At the harmonic transition-state theory on optB88-vdW//rev-vdW-DF2 level, Rh(CH2CHCH2)3(a) → Rh(CH2CHCH2)2(CH2CHCH)(a) + H(a) on the Rh(111) facet (remark: the same calculation in rev-vdW-DF2 missed its lab check on barriers; the barrier may be far too high, as the path may not begin at the reactant's lowest pose; it probably has a faster way to split) shows a log10 of the forward rate constant in s⁻¹ (200 °C) of 1.5, a log10 of the forward rate constant in s⁻¹ (300 °C) of 3.6 and a log10 of the forward rate constant in s⁻¹ (400 °C) of 5.1.
At the harmonic transition-state theory on rev-vdW-DF2 level, the reaction Ir(EtCp)(cod)* + O* → Ir(cyclo[C(CHCH3)CHCHCHCH])(cod)* + OH* on Ir(211) precovered with 7.7 O per nm² (1.82 nm² cell, cod: 1,5-cyclooctadiene) (remark: this method missed its lab check on clean surfaces' barriers; may be too fast, as any rise to the separated fragments isn't counted) shows a log10 of the forward rate constant in s⁻¹ (200 °C, per site at unit coverages) of 6.0, a log10 of the forward rate constant in s⁻¹ (300 °C, per site at unit coverages) of 7.3 and a log10 of the forward rate constant in s⁻¹ (400 °C, per site at unit coverages) of 8.2.
At the harmonic transition-state theory on RPBE//rev-vdW-DF2 level, the elementary step *SiF2 → *SiF + *F on the Si/Ti-terminated (131) facet of TiSi2 (C54 structure, a < b < c) shows a log10 of the forward rate constant in s⁻¹ (200 °C) of 12.4, a log10 of the forward rate constant in s⁻¹ (300 °C) of 12.5, a log10 of the forward rate constant in s⁻¹ (400 °C) of 12.5, a log10 of the backward rate constant in s⁻¹ (300 °C, per site at unit coverages) of 8.1 and a log10 of the reaction probability per collision from the gas (300 °C) of 0.0.
According to harmonic transition-state theory on RPBE//rev-vdW-DF2, the reaction AlH3(N(CH3)3)* → AlH2(N(CH3)3)* + H* on Al/Co-terminated CoAl(110) precovered with 3.3 PF3 per nm² (0.91 nm² cell) (remark: may be too fast, as any rise to the separated fragments isn't counted) has a log10 of the forward rate constant in s⁻¹ (200 °C) of 13.0, a log10 of the forward rate constant in s⁻¹ (300 °C) of 13.1, a log10 of the forward rate constant in s⁻¹ (400 °C) of 13.1 and a log10 of the reaction probability per collision from the gas (300 °C, if the layer doesn't block it) of 0.0.
At the harmonic transition-state theory on RPBE//rev-vdW-DF2 level, the reaction HCOOH* → HCOO* + H* on Mo(321) precovered with 10.8 F per nm² (1.11 nm² cell) (remark: the reactant is unbound in this method, so this means little) shows a log10 of the forward rate constant in s⁻¹ (200 °C) of 5.7, a log10 of the forward rate constant in s⁻¹ (300 °C) of 7.0 and a log10 of the forward rate constant in s⁻¹ (400 °C) of 8.0.
According to harmonic transition-state theory on RPBE//rev-vdW-DF2, AlH(CH3)Cl* dissociating to AlH(CH3)* + Cl* on Al/Cu-terminated η2-CuAl(001) (b < c < a) has a log10 of the forward rate constant in s⁻¹ (200 °C) of 8.4, a log10 of the forward rate constant in s⁻¹ (300 °C) of 9.2, a log10 of the forward rate constant in s⁻¹ (400 °C) of 9.8, a log10 of the backward rate constant in s⁻¹ (300 °C, per site at unit coverages) of 7.7 and a log10 of the reaction probability per collision from the gas (300 °C) of 0.0.
At the harmonic transition-state theory on RPBE//rev-vdW-DF2 level, the reaction Ru(acac)2(CO)2* + O* → Ru(acac)(CO)2* + CH3C(O)2CHC(CH3)O* on Ru(10-15) precovered with 5.9 O per nm² (1.69 nm² cell, acac: acetylacetonate) (remark: the layer rearranges into a higher form than its reference, and a lower one may exist; the barrier may be too high, as the path starts above the reactants' lowest state; the saddle has no imaginary mode on a rigid slab; the search may have missed a lower arrangement of the layer; DFT didn't follow the whole path; may be too fast, as any rise to the separated fragments isn't counted) shows a log10 of the forward rate constant in s⁻¹ (200 °C, per site at unit coverages) of -16.4, a log10 of the forward rate constant in s⁻¹ (300 °C, per site at unit coverages) of -11.5 and a log10 of the forward rate constant in s⁻¹ (400 °C, per site at unit coverages) of -8.0.
According to harmonic transition-state theory on r²SCAN+rVV10//rev-vdW-DF2, the reaction Co(CO)3(NO)* → Co(CO)2(NO)* + CO* on Co/Si-terminated CoSi2(110) (remark: the same calculation in rev-vdW-DF2 missed its lab check on barriers; a bond is so stretched that an adsorbate may be little more than its pieces; a ligand is bound by another atom than usual; the barrier may be far too high, as the path may not begin at the reactant's lowest pose; it probably has a faster way to split; the saddle is mainly another motion than the bond's breaking) has a log10 of the forward rate constant in s⁻¹ (200 °C) of 7.3, a log10 of the forward rate constant in s⁻¹ (300 °C) of 8.4 and a log10 of the forward rate constant in s⁻¹ (400 °C) of 9.1.
According to harmonic transition-state theory on optB88-vdW//rev-vdW-DF2, the reaction Al(acac)Cl* → Al(acac)* + Cl* on Al/Cu-terminated θ-CuAl2(101) (acac: acetylacetonate) (remark: the same calculation in rev-vdW-DF2 missed its lab check on barriers) has a log10 of the forward rate constant in s⁻¹ (200 °C) of 6.0, a log10 of the forward rate constant in s⁻¹ (300 °C) of 7.5 and a log10 of the forward rate constant in s⁻¹ (400 °C) of 8.5.
According to harmonic transition-state theory on rev-vdW-DF2, splitting of chemisorbed PH3 into adsorbed PH2 and a hydrogen adatom on Si-terminated Mo5Si3(110) (remark: this method missed its lab check on barriers) has a log10 of the forward rate constant in s⁻¹ (200 °C) of 12.8, a log10 of the forward rate constant in s⁻¹ (300 °C) of 12.8, a log10 of the forward rate constant in s⁻¹ (400 °C) of 12.8, a log10 of the backward rate constant in s⁻¹ (300 °C, per site at unit coverages) of 4.4 and a log10 of the reaction probability per collision from the gas (300 °C) of 0.0.
According to harmonic transition-state theory on RPBE//rev-vdW-DF2, the reaction N2* → 2 N* on Al-terminated D023-ZrAl3(110) has a log10 of the forward rate constant in s⁻¹ (200 °C) of 10.0, a log10 of the forward rate constant in s⁻¹ (300 °C) of 10.5, a log10 of the forward rate constant in s⁻¹ (400 °C) of 10.9, a log10 of the backward rate constant in s⁻¹ (300 °C, per site at unit coverages) of -6.9 and a log10 of the reaction probability per collision from the gas (300 °C) of -7.1.
According to harmonic transition-state theory on rev-vdW-DF2, the reaction Ru(Me-amd)(CO)* → Ru(Me-amd)* + CO* on Al/Ru-terminated RuAl(110) (Me-amd: N,N'-dimethylacetamidinate) (remark: this method missed its lab check on barriers) has a log10 of the forward rate constant in s⁻¹ (200 °C) of 7.4, a log10 of the forward rate constant in s⁻¹ (300 °C) of 8.5, a log10 of the forward rate constant in s⁻¹ (400 °C) of 9.2 and a log10 of the backward rate constant in s⁻¹ (300 °C, per site at unit coverages) of 4.8.